Computed values

r2SCAN gives the (100) surface of Zr4Pd2O in Fd-3m (ending in Zr over 2 Pd and, on the other side, ending in 4 Zr over Zr) a mean surface energy γ of 1.87 J m⁻² and a mean tensile surface stress τ (in-plane average) of 1.8 N/m.
r2SCAN+rVV10 gives the (001) surface of Ba12RhPt5 in C2/m (ending in 3 Ba over RhPt2 and, on the other side, ending in 3 Ba over 3 Pt) a mean surface energy γ of 0.27 J m⁻², a cleavage energy E_cl of 33.6 meV/Å² and a mean tensile surface stress τ (in-plane average) of -0.1 N/m.
r2SCAN gives the (1 1 1) facet of B2 YCd in Pm3̄m, no. 221 (Y-terminated, with Cd beneath and, on the other side, Cd-terminated, with Y beneath) a mean surface energy γ of 1.22 J m⁻² and a mean tensile surface stress τ (in-plane average) of 0.8 N/m.
r2SCAN predicts that the (1 1 0) facet of Fe₁₄CoAl in Cmmm, no. 65 (Fe₃Al-terminated, with 4 Fe beneath and, on the other side, terminated by 4 Fe, with Fe₃Co beneath) has a mean surface energy γ of 2.56 J m⁻² and a mean tensile surface stress τ (in-plane average) of 2.1 N/m.
r2SCAN predicts that the (101̄0) facet of YMgAg in P6̄2m, no. 189 (Ag-terminated, with Y beneath and, on the other side, Mg-terminated, with YMgAg beneath) has a mean surface energy γ of 1.12 J m⁻² and a mean tensile surface stress τ (in-plane average) of 0.5 N/m.
r2SCAN predicts that the (112) surface of EuPtAs in I41md (ending in Pt over Eu and, on the other side, ending in As over Eu) has a mean surface energy γ of 0.88 J m⁻² and a mean tensile surface stress τ (in-plane average) of 0.7 N/m.
r2SCAN predicts that the (1 0 1) facet of Ca₅Si₃ in I4/mcm, no. 140 (Ca-terminated, with Ca and Si beneath and, on the other side, Ca-terminated, with Si, Ca, Si, Ca and Si beneath) has a mean surface energy γ of 0.93 J m⁻² and a mean tensile surface stress τ (in-plane average) of 0.6 N/m.
r2SCAN gives the (0 0 1) facet of Ho₃Co₂Ge₃ in Cmcm, no. 63 (HoGe-terminated, with Ho beneath and, on the other side, Ho-terminated, with Co beneath) a mean surface energy γ of 1.31 J m⁻² and a mean tensile surface stress τ (in-plane average) of 1.3 N/m.
r2SCAN predicts that the (1 0 0) facet of Hf₃Zr₃In₂ in Pmmm, no. 47 (Hf₂In₂-terminated, with HfZr₃ beneath and, on the other side, HfZr₃-terminated, with Hf₂In₂ beneath) has a mean surface energy γ of 1.80 J m⁻² and a mean tensile surface stress τ (in-plane average) of 2.3 N/m.
r2SCAN gives the (101̄1) facet of BaNiCo₃O₈ in R3̄m, no. 166 (terminated by 2 O, with BaCo₂ beneath and, on the other side, terminated by 2 O, with NiCo beneath) a mean surface energy γ of 1.28 J m⁻² and a mean tensile surface stress τ (in-plane average) of 1.0 N/m.
r2SCAN gives the (2 0 1̄) facet of Ba₃Ga₄Si₂ in C2/m, no. 12 (Ga-terminated, with Ga beneath and, on the other side, Ba-terminated, with Ga beneath) a mean surface energy γ of 0.83 J m⁻² and a mean tensile surface stress τ (in-plane average) of 0.5 N/m.
r2SCAN gives the (0 1 0) facet of Ag₂CdZn₃Ga₂S₈ in P1, no. 1 (Zn₂S-terminated, with S beneath and, on the other side, CdZnS₂-terminated, with GaS beneath) a mean surface energy γ of 0.42 J m⁻², a position of filled surface states above the valence band edge of 0.29 eV and a mean tensile surface stress τ (in-plane average) of 0.2 N/m.
r2SCAN gives the (1 1 0) facet of kesterite Cu₂MgSnSe₄ (Se-terminated, with CuMg beneath and, on the other side, Se-terminated, with CuSn beneath) a mean surface energy γ of 0.50 J m⁻² and a mean tensile surface stress τ (in-plane average) of 0.4 N/m.
r2SCAN gives the (100) surface of β1-NiZn in P4/mmm (ending in Ni over Zn and, on the other side, ending in Zn over Ni) a mean surface energy γ of 2.12 J m⁻² and a mean tensile surface stress τ (in-plane average) of 1.0 N/m.
r2SCAN gives the (10-11) surface of MnNb3S6 in P6322 (ending in S over Nb, S, S, Nb, S, S, Nb, S and Mn and, on the other side, ending in S over Nb, S, S, Nb, S and Mn) a mean surface energy γ of 1.34 J m⁻² and a mean tensile surface stress τ (in-plane average) of 0.2 N/m.
r2SCAN predicts that the (11-1) surface of Cu2ZnSiTe3S in Cm (ending in half a plane of Zn over S and, on the other side, ending in half a plane of Zn over Te) has a mean surface energy γ of 0.40 J m⁻² and a mean tensile surface stress τ (in-plane average) of -0.1 N/m.
r2SCAN+rVV10 predicts that the (0 0 1) facet of Sr₅Cd₂Sb₅F in Cmcm, no. 63 (Sr-terminated, with Cd beneath and, on the other side, Sb-terminated, with Sr₂SbF beneath) has a mean surface energy γ of 0.90 J m⁻² and a mean tensile surface stress τ (in-plane average) of 0.5 N/m.
r2SCAN predicts that the (101) surface of TiPt5Ga in P4/mmm (ending in Pt over Pt and TiGa and, on the other side, ending in Pt over Pt and Pt) has a mean surface energy γ of 2.21 J m⁻² and a mean tensile surface stress τ (in-plane average) of 1.8 N/m.
r2SCAN gives the (001) surface of MgIr4ZnGa2 in P4/mmm (ending in MgGa over 2 Ir and, on the other side, ending in 2 Ir over ZnGa) a mean surface energy γ of 2.47 J m⁻² and a mean tensile surface stress τ (in-plane average) of 1.3 N/m.
r2SCAN predicts that the (110) surface of Sc2Ni in Fd-3m (ending in Sc3Ni2 over Ni and, on the other side, ending in Ni over 2 Sc) has a mean surface energy γ of 1.56 J m⁻² and a mean tensile surface stress τ (in-plane average) of 0.5 N/m.
r2SCAN predicts that the (1 1 1) facet of cubic Laves phase LuFe₂ (Fe-terminated, with Lu beneath and, on the other side, Lu-terminated, with 3 Fe beneath) has a mean surface energy γ of 1.81 J m⁻² and a mean tensile surface stress τ (in-plane average) of 2.0 N/m.
r2SCAN predicts that the (100) surface of GdTl3 in Pm-3m (ending in GdTl over 2 Tl and, on the other side, ending in 2 Tl over GdTl) has a mean surface energy γ of 0.70 J m⁻² and a mean tensile surface stress τ (in-plane average) of 1.5 N/m.
r2SCAN+U predicts that the (010) surface of MnFeV4O12 in C2 (ending in 2 O over MnV2 and, on the other side, ending in 2 O over FeV2) has a mean surface energy γ of 0.53 J m⁻² and a mean tensile surface stress τ (in-plane average) of -0.8 N/m.
r2SCAN gives the (010) surface of Sm3IrO7 in Pm (ending in Sm2O3 over 2 O and, on the other side, ending in 2 O over SmIr, 2 O, Sm2O3 and 2 O) a mean surface energy γ of 1.37 J m⁻² and a mean tensile surface stress τ (in-plane average) of 1.2 N/m.
r2SCAN predicts that the (1 1 1) facet of FeAl₃ in P4₂/mnm, no. 136 (terminated by 2 Al, with Fe beneath and, on the other side, Al-terminated, with 2 Al beneath) has a mean surface energy γ of 1.84 J m⁻² and a mean tensile surface stress τ (in-plane average) of 1.4 N/m.
r2SCAN gives the (1 1 1) facet of TmNi₄Au in F4̄3m, no. 216 (Au-terminated, with Ni beneath and, on the other side, terminated by 3 Ni, with Tm beneath) a mean surface energy γ of 1.90 J m⁻² and a mean tensile surface stress τ (in-plane average) of 1.0 N/m.
r2SCAN gives the (022̄1) facet of Ba₃SrIrO₆ in R3̄c, no. 167 (O-terminated, with BaSrO (out of BaSrO₂) and O beneath and, on the other side, terminated by O (out of BaSrO₂), with O, Ba, Ir, Ba, O, O, BaSrO₂ and O beneath) a mean surface energy γ of 1.05 J m⁻² and a mean tensile surface stress τ (in-plane average) of 0.5 N/m.
r2SCAN predicts that the (0 2 1) facet of Y₅Mg₁₃Cu₅ in Cmcm, no. 63 (Mg-terminated, with Mg, Mg (out of YMg₂Cu), Mg, Cu, Mg, YMg, YMgCu (out of YMg₂Cu) and Mg beneath and, on the other side, Mg-terminated, with Mg, Mg (out of YMg₂Cu), Mg, Cu, YMg, YMgCu (out of YMg₂Cu) and Mg beneath) has a mean surface energy γ of 1.04 J m⁻² and a mean tensile surface stress τ (in-plane average) of 0.4 N/m.
r2SCAN gives the (0001) facet of BaPd₃Sn₂ in P6mm, no. 183 (terminated by 2 Sn, with Ba beneath and, on the other side, terminated by 3 Pd, with Ba beneath) a mean surface energy γ of 0.85 J m⁻² and a mean tensile surface stress τ (in-plane average) of 0.2 N/m.
r2SCAN predicts that the (1 0 0) facet of Cu₂HfIn in Fm3̄m, no. 225 (terminated by 2 Cu, with HfIn beneath and, on the other side, HfIn-terminated, with 2 Cu beneath) has a mean surface energy γ of 1.79 J m⁻² and a mean tensile surface stress τ (in-plane average) of 2.8 N/m.
r2SCAN gives the (10-11) surface of Zr5C4O in R-3m (ending in half a plane of C over Zr and O and, on the other side, ending in half a plane of C over Zr, C, Zr, C, Zr and C) a mean surface energy γ of 2.87 J m⁻² and a mean tensile surface stress τ (in-plane average) of -0.5 N/m.
r2SCAN gives the (0001) facet of Ti₆Si₂B in P6̄2m, no. 189 (Ti₃B-terminated, with Ti₃Si₂ beneath and, on the other side, Ti₃Si₂-terminated, with Ti₃B beneath) a mean surface energy γ of 2.53 J m⁻² and a mean tensile surface stress τ (in-plane average) of 2.4 N/m.